| Compound | System | Theory | Remark | Result |
|---|---|---|---|---|
| otherwise hydrogen-covered silicon (001)-(2×1) surface with SB steps in the nonrebonded configuration | reaction GeH3* + H* → GeH2* + H2(g) (elimination from an adsorbed fragment; the group's H leaves with the other site's H) at two neighbouring atoms of a step's edge (Si-GeH3 and Si-H), 4.73 nm² supercell | transition-state theory on HSE06-D3(BJ)//r²SCAN+rVV10 | not checked against measurements | log10(k/s⁻¹) at 400 °C -2.1; log10(k/s⁻¹) at 600 °C 1.9; log10(k/s⁻¹) at 800 °C 4.3; log10(k/s⁻¹) at 1000 °C 6.0 |
| α-cristobalite SiO2(101) with 4.9 single silanols per nm² | reaction O-Hf(MeCp)2(OMe)* + H2S → O-Hf(MeCp)2(SH)* + MeOH (co-reactant's ligand exchange; following O-H* + Hf(MeCp)2Me(OMe) → O-Hf(MeCp)2(OMe)* + CH4; the grafted Hf is bonded to one O of the surface), 1.63 nm² cell | transition-state theory on HSE06-D3(BJ)//r²SCAN+rVV10 | r2SCAN+rVV10 missed its lab check on barriers; a higher saddle may lie on the way | lg(k/s⁻¹), adsorbed state → TS, at 300 °C 2.5; lg(k/s⁻¹), adsorbed state → TS, at 400 °C 3.9 |
| (2×1) phase of H-capped Si(001) | reaction SnCl2(g) + H* → SnHCl2* (insertion in a surface bond) at a surface Ge atom next to Ge, cell area 2.36 nm² | transition-state theory on HSE06-D3(BJ)//r²SCAN+rVV10 | not checked against measurements | log10(kf/s⁻¹) at 800 °C starting from the adsorbed pre-reaction complex 6.4; log10(kf/s⁻¹) at 1000 °C starting from the adsorbed pre-reaction complex 7.4 |